First-principles data

RbGeH3 [P21/m]
functional: GGA-PBEsol
average electron effective mass: 0.77 m0

HfZr₂S₅Te [P1]
functional: HSE06+D3
remark: doubtful
average electron effective mass: 0.60 m0

RbAgH₂Br₄ [I222]
functional: HISS
average electron effective mass: 0.38 m0

CdHgSe₂ [C2/c]
functional: r²SCAN
average electron effective mass: 0.34 m0

Be6NiO8 [Fm-3m]
functional: HSE06
average electron effective mass: 0.84 m0

MgTe [Cmc2₁]
functional: LAK
average electron effective mass: 0.20 m0

KLiPdCl₆ [P312]
functional: HISS
remark: doubtful
average electron effective mass: 4.70 m0

LaZrSbO6 [P312]
functional: HSE06
average electron effective mass: 0.55 m0

MgCd4S3Te2 [I-4m2]
functional: AM05
average electron effective mass: 0.12 m0

In₂Al₃Sb₅ [I-4m2]
functional: HISS
remark: doubtful
average electron effective mass: 0.09 m0

BaSrCa4P4 [C2/m]
functional: GGA-PBEsol
remark: doubtful: it relaxed to a cell whose proportions differ from the given one's by over 8%
average electron effective mass: 0.63 m0

Li₃Ta₂NbCo₃Al₃ [Imm2]
functional: GGA-PBEsol
remark: doubtful
average electron effective mass: 0.35 m0

ScSe2 [P-1], sheet, 1 layer
functional: HSE06+D3
average electron effective mass: 0.82 m0

Na₃Bi₃ZrS₈ [R-3m]
functional: GGA-PBEsol
average electron effective mass: 0.41 m0

Cd4AsSe2I [I-42m]
functional: r²SCAN
average electron effective mass: 0.09 m0

NiC4N2H8O4 [C2/m], sheet, 2 layers
functional: optPBE-vdW
average electron effective mass: 1.41 m0

Ca₄MgTe₅ [Immm]
functional: r²SCAN
remark: doubtful
average electron effective mass: 0.37 m0

In₃GaSe₄ [Cm], two-dimensional structure, layer count 1
functional: rVV10
average electron effective mass: 0.16 m0

Rb₂SnBr₅Cl [I4mm]
functional: r²SCAN
average electron effective mass: 0.39 m0

Ba₄SnS₅ [I4/m]
functional: LDA
average electron effective mass: 0.45 m0

HgZn₂SSe₂ [Cm]
functional: r²SCAN
average electron effective mass: 0.10 m0

RbInS₂ [R-3m]
functional: r²SCAN
average electron effective mass: 0.23 m0

ScAsO₄ [P2₁/c]
functional: r²SCAN
average electron effective mass: 0.53 m0

Cs₂KRbMg₂Cd₂Sb₄ [Fmm2]
functional: r²SCAN
average electron effective mass: 0.17 m0

Na₂TlPS₄ [I-42m]
functional: r²SCAN
average electron effective mass: 1.38 m0

Pt₃SeS₅ [Cm], two-dimensional structure, 2 monolayers
functional: r2SCAN+D3(BJ)
remark: doubtful
average electron effective mass: 0.39 m0

K₂Li₃Br₅ [C2/m]
functional: r²SCAN
average electron effective mass: 0.37 m0

K2Mg2AsSb [P4mm]
functional: r²SCAN
average electron effective mass: 0.20 m0

CsLi2BiBr6 [R-3]
functional: r2SCAN+rVV10
average electron effective mass: 0.81 m0

InAl3Sb4 [P1]
functional: GGA-PBEsol
remark: doubtful
average electron effective mass: 0.18 m0

LiSc₂NbN₄ [Fmm2]
functional: r²SCAN
average electron effective mass: 0.53 m0

Ba4Zn2PNAs2 [Pm]
functional: PBEsol+D3(BJ)
average electron effective mass: 0.28 m0